DFT results

MgInAlO₄ (R3m), (11-20) surface, 4.9 Å thick film by MACE-MPA-0+D3(BJ) (machine-learned potential) => E_surf 1.46 J m⁻²
LaAuO₂ (R-3m), (11-20) surface, 5.8 Å thick film by PBE => E_surf 0.70 J m⁻²
ordered Hf₀.₅Ti₀.₅Si₂ (Amm2), (010) surface, 3.6 Å thick film by r²SCAN (remark: doubtful: it includes the strain energy of another functional's geometry) => E_surf 2.12 J m⁻²
RuCoSi₂ (P2₁), (100) surface, 9.2 Å thick film by PBE => E_surf 2.34 J m⁻²
GaBAsSb (R3m), (11-20) surface, 3.8 Å film by PET-OMAD-S (machine-learned potential) => E_surf 0.65 J m⁻²
SrPtSi (P2₁3), (001) surface, 12.9 Å thick film by WC (remark: doubtful: it includes the strain energy of another functional's geometry) => E_surf 1.39 J m⁻²
IrRh (Pmmm), (110) surface, 8.9 Å thick film by PET-OMAD-S (machine-learned potential) => E_surf 2.41 J m⁻²
RuFe (Pm-3m), (110) surface, 10.5 Å film by PBEsol (remark: doubtful: it includes the strain energy of another functional's geometry) => E_surf 2.73 J m⁻²